Calculated properties

r2SCAN predicts that a Zn atom (bonded to 4 O; 3.66 Å from the defect) at an O vacancy holding one H (charge -1; as H on metal; the missing O was bonded to 1 In, 1 Ga and 1 Zn; nearest metals Ga at 1.4 Å, In at 1.7 Å, Zn at 2.2 Å, Zn at 3.3 Å and In at 3.5 Å) in amorphous InGaZnO₄ (a-InGaZnO₄) (remark: such values missed their lab check; a learned potential made the glass; metals trap two of the electrons, and in HSE06 such forms are almost never as stable as charge +1) has a zinc-67 quadrupolar coupling C_Q of -22.9 MHz and a quadrupolar asymmetry parameter ηQ of 0.85.